Calculated properties

Calculations on Sr4Zn3Si5(10-12) surface in P6_3/mmc with r²SCAN yield a specific surface energy of 1.04 J/m^2.

Calculations on SrZrSe3 in Pnma with AMSET without the carriers' screening of phonons (r²SCAN's bands fitted to HSE06's, with spin-orbit coupling) yield a relative contribution of polar optical phonons to hole scattering in the pure crystal at 900 K of 99 %, a p-type power factor anisotropy at 900 K (AMSET, best-axis peak over worst-axis value at the same doping) of 7.5, a peak thermoelectric power factor (PF) for holes along the most favorable axis calculated with AMSET at 900 K of 5.8 μW/(cm K²), a hole conductivity σp from AMSET (10¹⁹ holes/cm³, 900 K) of 13 S/cm and an AMSET-calculated mobility at 900 K for a hole concentration of 10¹⁹ cm⁻³ of 8 cm²/(V s).

Calculations on Fe2Rh5Ge in Pbam with Meep, on r²SCAN yield an extinction ratio of the wire grid at 248 nm of 22.6 dB and an optical transmission through the wire-grid polarizer (WGP) at 248 nm of 47 %.

With Boltzmann equation in r²SCAN+rVV10, we obtain for SrAg2GeS4 in I222 a mode-averaged phonon linewidth normalized by frequency at room temperature in r2SCAN with van der Waals corrections of 8.4 %.

With HSE, we obtain for Y2O2Te in I4/mmm a volume per atom of 19.1 Å³ per atom.

With r²SCAN, we obtain for Zr3Ga5(112) surface in Cmcm a specific surface energy of 1.58 J/m^2.

With strained cells' levels (r²SCAN, without spin-orbit coupling), we obtain for MgZn4Se5 in P3m1 an electron DP constant of 5.7 eV.

Calculations on Cu2ZnSiTeS3 in Pmn2_1 with r²SCAN yield a crystal density of 4.66 g/cm3, a decomposition energy (negative if stable) of 62 meV/atom and an atomization energy per atom of 3.64 eV/atom.

Calculations on As2S5 in Fdd2 with r²SCAN+rVV10 yield a shear modulus of 7 GPa and an E of 17 GPa.

With r²SCAN+rVV10, we obtain for BaZnAsF in P4/nmm a formation energy from the elements of -2.14 eV/atom.

Calculations on Ti2NbBi(111) surface in P4_2/mmc with r²SCAN yield an electron work function of 3.72 eV.

With an optimally tuned hybrid (PBE-based, with a spin-orbit correction), we obtain for Li2ZnSiTe4 in I-42m a calculated Eg,dir − Eg,fund (OT hybrid functional) of 0.11 eV.

Calculations on AcVO4 in I4_1/amd with Meep, on r²SCAN+rVV10 with the gap of HSE06 yield an extinction ratio of the wire grid at 193 nm of 20.7 dB and an optical transmission through the wire-grid polarizer (WGP) at 193 nm of 37 %.

Calculations on Ba2W2N5 in C2/m with Boltzmann equation in r²SCAN (remark: without scattering by spins) yield a κph anisotropy ratio (max/min, 300 K, r2SCAN-BTE) of 1.41, a lattice contribution to the thermal conductivity along the least conducting axis at room temperature, calculated by solving the BTE with the r²SCAN functional of 1.98 W/(m·K) and a lattice thermal conductivity (κxx + κyy + κzz)/3 at room temperature in r2SCAN of 2.36 W/(m·K).

With HSE, we obtain for (NO2)PtF6 in Cmmm a calculated bandgap energy of 1.37 eV.

Calculations on CaPbZr2O6 in Pmc2_1 with r²SCAN yield a formation energy from the elements of -3.14 eV/atom.

With G0W0@r²SCAN, we obtain for La4Sb2I3 in P-3m1 (start: r²SCAN) a G0W0 quasiparticle weight at the Fermi level (r2SCAN starting point) of 0.65, a G0W0/r2SCAN relative band narrowing at EF of -64 % and a G0W0 occupied bandwidth (r2SCAN starting point) of 1.42 eV.

With GW (G0W0@r²SCAN), we obtain for Ba5Mo2N7 in P-1 (start: r²SCAN) a calculated bandgap energy of 1.78 eV.

Calculations on Cd3SbBr2Cl in Pm with r²SCAN+rVV10 yield a crystal density of 4.65 g/cm3, a decomposition energy (negative if stable) of 77 meV/atom and an atomization energy per atom of 2.28 eV/atom.

Calculations on DyFe5B2(011) surface in Immm with r²SCAN yield a specific surface energy of 2.52 J/m^2.

Calculations on IrHgIn3(211) surface in Pm-3m with r²SCAN yield a specific surface energy of 0.82 J/m^2.

With r²SCAN, we obtain for Ni2Ir in Immm a crystal density of 14.29 g/cm3, a decomposition energy (negative if stable) of 32 meV/atom, an atomization energy per atom of 5.43 eV/atom and a total DOS at the Fermi energy of 0.82 per eV per atom.

Calculations on ZnInAlO4(112) surface in Cmcm with r²SCAN yield a specific surface energy of 1.19 J/m^2.

With HSE, we obtain for AgZn2InPo4 in I-42m a calculated bandgap energy of 0.08 eV.

Calculations on Y3Ni6Ga2 in Im-3m with r²SCAN yield a formation energy from the elements of -0.52 eV/atom.

Calculations on AlTi2V2N3 in P6_3/mmc with r²SCAN, for the best-conducting or the mean polarisation (remark: above a zero of ε1 at 0.37 eV that is too damped to count) yield an energy of the first plasmon for the polarisation of highest conductivity or averaged over polarisations of 13.54 eV.

With r²SCAN, we obtain for the (110) surface of Nb3P in I-4 a specific surface energy of 2.07 J/m^2.

Calculations on Sr3Zn2Bi4 in C2/m with r²SCAN yield a photon-energy span of the hyperbolic band of 0.28 eV, a C* of 2, a lightness L* of 73, a CIELAB red–green component of -2, a colour coordinate b* of -1 and a lowest plasma energy Ep over electric-field directions of 0.90 eV.

Calculations on Sr4Cd3Si5(11-22) surface in P6_3/mmc with r²SCAN yield a specific surface energy of 0.76 J/m^2.

With r²SCAN+rVV10, we obtain for CuGeAsTe in Pca2_1 a shear modulus of 31 GPa and an E of 81 GPa.

Calculations on ScAsTe in Pnma with HSE yield a calculated bandgap energy of 0.50 eV.

With phonons at Γ and the response to a field (r²SCAN), we obtain for Ca3SnF2 in Pnma (temperature: 600, bands: hse06, carriers: holes, doping: 19) a static dielectric constant εs (AMSET input) of 21.7 and a ħω_po of 25 meV.